Calculated properties

According to rev-vdW-DF2, the band of the O-C stretch of CH2 bonded to C and O (mixed with the C-C stretch of CH3 bonded to C; one mode per cell) at the reacting site after the step O-H* + SiMe3(OEt) → O-SiMe2(OEt)* + CH4 on Q³ α-cristobalite SiO2(101) surface (4.9 SiOH nm⁻²) (1.6 nm² cell) (remark: the product may have lower forms) has a mean bond length ⟨r⟩ of the stretching bonds of 1.456 Å. At the r²SCAN+rVV10 level, the band of the Si-N stretch of NH bonded to Hf and Si (mixed with the twist of NH2 bonded to Hf and Si; one mode per cell) at the reacting site after the step N-H* + N-Hf(NH2)3* → (N)2Hf(NH2)2* + NH3 (earlier: HfCl4 binds at N-H and loses Cl as HCl, then NH3 replaces the grafted group's Cl with NH2, releasing HCl (three times)) on β-Si3N4(0001) surface terminated with 6.0 NH2 and 6.0 NH per nm² (1.5 nm² cell) (remark: the product may have lower forms) shows a mean bond length ⟨r⟩ of the stretching bonds of 1.727 Å, a Cartesian harmonic force constant k coupling the two atoms along their bond of 17.5 eV/Å² and a participation of the named motion in the band of 22 %. According to DFT-PBEsol, the band of the antisymmetric Ga-Cl stretch of Cl bonded to Ga (one mode per cell) at the reacting site after the step GaCl3(g) → GaCl2* + Cl* (at two bonded surface atoms (bare Si and bare Si)) on Si(110) slab with H atoms on the remaining surface sites (1.3 nm² cell) (remark: the product may have lower forms) has a mean bond length ⟨r⟩ of the stretching bonds of 2.146 Å. At the rev-vdW-DF2 level, the band of the O-H stretch of weakly hydrogen-bonded OH bonded to Zr (one mode per cell) at the reacting site after the step O-HfCl3* + H2O → O-HfCl2(OH)* + HCl (earlier: HfCl4 binds at O-H and loses Cl as HCl) on hydroxylated m-ZrO2(-111) with 4.5 bridging OH/nm² (1.3 nm² cell) (remark: the product may have lower forms) shows a mean bond length ⟨r⟩ of the stretching bonds of 0.975 Å.